First-principles data

bare W(110) surface, reaction HfCp(NMe2)3 → Hf(C5H5)(NMe2)2* + NMe2* (HfCp(NMe2)3 = (cyclopentadienyl)tris(dimethylamido)hafnium) at a full inhibitor layer of ethanol (bound by EtOH → C2H5O* + ½ H2; 6.7 per nm²), lateral cell area 1.48 nm², under 10 Pa of gas / transition-state theory on rev-vdW-DF2//r2SCAN+rVV10 (remark: not checked against measurements; from a constrained structure, not a true saddle; the final products' energy is unknown; the inhibitors move aside, over an unknown barrier; with estimated vibrations) / base-10 logarithm of the per-site net rate in s⁻¹ at 150 °C, assuming no competing reactions -63.3 / base-10 logarithm of the per-site net rate in s⁻¹ at 250 °C, assuming no competing reactions -52.5 / base-10 logarithm of the per-site net rate in s⁻¹ at 350 °C, assuming no competing reactions -45.2
a-SiO2 (4.1 OH/nm²), reaction [C2H3O2]* + HfCp(OMe)3 → OMe* + [C2H3O2]Hf(C5H5)(OMe)2 (HfCp(OMe)3 = (cyclopentadienyl)trimethoxohafnium) at a full inhibitor layer of acetic acid (bound by AcOH + OH* → C2H3O2* + H2O; 3.4 per nm²), less one molecule per cell,, lateral cell area 1.45 nm², under 10 Pa of gas / transition-state theory on optB88-vdW//r2SCAN+rVV10 (remark: not checked against measurements; one patch of a glass that a learned potential made; the slab has a lower form; with estimated vibrations) / base-10 logarithm of the per-site net rate in s⁻¹ at 150 °C, assuming no competing reactions -3.3 / base-10 logarithm of the per-site net rate in s⁻¹ at 250 °C, assuming no competing reactions -3.6 / base-10 logarithm of the per-site net rate in s⁻¹ at 350 °C, assuming no competing reactions -3.8
a-Al2O3 (7.2 OH/nm²), reaction [C2H5O]* + HfCl4 → Cl* + [C2H5O]HfCl3 at a full inhibitor layer of ethanol (bound by EtOH + OH* → C2H5O* + H2O; 5.4 per nm²), lateral cell area 1.11 nm², under 10 Pa of gas / transition-state theory on optB88-vdW//r2SCAN+rVV10 (remark: not checked against measurements; from a constrained structure, not a true saddle; one patch of a glass that a learned potential made; the slab has a lower form; with estimated vibrations) / base-10 logarithm of the per-site net rate in s⁻¹ at 150 °C, assuming no competing reactions 4.1 / base-10 logarithm of the per-site net rate in s⁻¹ at 250 °C, assuming no competing reactions 3.8 / base-10 logarithm of the per-site net rate in s⁻¹ at 350 °C, assuming no competing reactions 3.3
β-Si3N4(0001) surface with OH and NH densities of 6.0 and 6.0 nm⁻², respectively, reaction OH* + Hacac → acac* + H2O (Hacac = acetylacetone (enol)), lateral cell area 1.50 nm², under 10 Pa of gas / transition-state theory on r2SCAN+rVV10 (remark: this method missed its lab check on sticking probabilities; the slab has a lower form) / base-10 logarithm of the per-site net rate in s⁻¹ at 150 °C, assuming no competing reactions -17.5 / base-10 logarithm of the per-site net rate in s⁻¹ at 250 °C, assuming no competing reactions -14.5 / base-10 logarithm of the per-site net rate in s⁻¹ at 350 °C, assuming no competing reactions -12.4 / base-10 logarithm of the per-site net rate in s⁻¹ at 450 °C, assuming no competing reactions -10.8
bare Ru(0001), reaction [C2H5O]* + HfI4 → I* + [C2H5O]HfI3 at a full inhibitor layer of ethanol (bound by EtOH → C2H5O* + ½ H2; 5.7 per nm²), less one molecule per cell,, 1.57 nm² cell, gas at 10 Pa / transition-state theory on optB88-vdW//r2SCAN+rVV10 (remark: not checked against measurements; a lower path may exist; from a constrained structure, not a true saddle; the separated products may be too high; the top may be a constrained point on the way into the layer; with estimated vibrations) / base-10 logarithm of the per-site net rate in s⁻¹ at 150 °C, assuming no competing reactions -0.5 / base-10 logarithm of the per-site net rate in s⁻¹ at 250 °C, assuming no competing reactions -0.8 / base-10 logarithm of the per-site net rate in s⁻¹ at 350 °C, assuming no competing reactions -1.0
clean TiN(100) surface, reaction [C6H6N]* + Zr(NMe2)4 → NMe2* + [C6H6N]Zr(NMe2)3 (Zr(NMe2)4 = tetrakis(dimethylamido)zirconium) at a full inhibitor layer of aniline (bound by aniline → C6H6N* + ½ H2; 4.5 per nm²), lateral cell area 1.78 nm², under 10 Pa of gas / transition-state theory on r2SCAN+rVV10 (remark: not checked against measurements; from a constrained structure, not a true saddle; its electronic state is in doubt; the final products' energy is unknown; with estimated vibrations) / base-10 logarithm of the per-site net rate in s⁻¹ at 150 °C, assuming no competing reactions -47.0 / base-10 logarithm of the per-site net rate in s⁻¹ at 250 °C, assuming no competing reactions -39.5 / base-10 logarithm of the per-site net rate in s⁻¹ at 350 °C, assuming no competing reactions -34.3